formula & symmetry & case & functional & remark & result \\
\hline
Fe2PtPdNi2 & P4/mmm & (110) surface, 5.6 Å film & HISS & - & density of electronic states g(E) within roughly 0.2 eV on either side of the Fermi level 0.250 states/eV per atom; largest local magnetic moment (spin contribution) 3.459 μB \\
cubic beryllium telluride (BeTe) & F-43m & Sn(Te) center, 1 in 27 & r2SCAN+D3(BJ)-ATM & doubtful & substitution energy E_sub 3.54 eV \\
orthorhombic Sc6Rh5Ge & Immm & Ge(Rh)^{0} center (site 3 of 3), 24-atom cell & r2SCAN-L & - & density of electronic states g(E) within roughly 0.4 eV on either side of the Fermi level 0.553 states/eV per atom \\
cubic K2VBr6 & Fm-3m & v(K)^{0} center, 36-atom cell, from the pure elements & LDA & doubtful: it includes the strain energy of another functional's geometry & ΔE_f 3.88 eV \\
Cd3S2Te & P63mc & (10-10) surface, 11.1 Å film & LDA & doubtful: it includes the strain energy of another functional's geometry & E_surf 0.32 J/m2 \\
cubic IrAsTe & P2_13 & O(As) center, 1 in 8 & r2SCAN & - & unit cell dimension a 6.180 Å; ⟨d_NN⟩ (dopant site, 4-fold coordination) 2.499 Å; change in average atomic volume -1.175 % \\
CrCo3 & - & (0001) film, about 8 Å thick & PBEsol & doubtful & work function Φ 5.17 eV \\
orthorhombic Ga7PAs2Sb4 & Imm2 & V(Sb)^{0} center (site 1 of 4), 28-atom cell, from the pure elements & r2SCAN & - & ΔE_f 2.98 eV \\
Sn3Ge2 & Cm & - & PET-MAD-S 1.6 (machine-learned potential) & - & shear modulus (VRH average) 19.70 GPa; E_VRH 52.89 GPa; ν_H 0.343 \\
cubic Cr3Ir & Pm-3n & W(Ir) center, 1 in 8 & r2SCAN & - & substitution energy E_sub 0.84 eV \\
rhombohedral Mg2RhAl3 & R-3m & - & HSE06 & - & formation energy from the elements -0.51 eV/atom \\
BaCdOS & P63mc & (11-20) surface, 4.2 Å film & HSE06 & - & calculated energy band gap 3.41 eV \\
Fr2SnI4 & I4/mmm & (100) surface, 9.2 Å film & HSE06 & - & calculated energy band gap 1.79 eV \\
trigonal zirconium diboride (ZrB2) & P-3m1 & Pd(Zr) center, 1 in 18 & HISS & - & density of electronic states g(E) within roughly 0.4 eV on either side of the Fermi level 0.125 states/eV per atom \\
YPt2In & P21/m & (010) surface, 4.4 Å film & r2SCAN+SOC & doubtful & density of electronic states g(E) within roughly 0.2 eV on either side of the Fermi level 0.420 states/eV per atom \\
Cu2SnS3 & Cc & Ni substituting for Cu (site 2 of 2), 1 in 12 & LDA & doubtful: it includes the strain energy of another functional's geometry & substitution energy E_sub 0.53 eV \\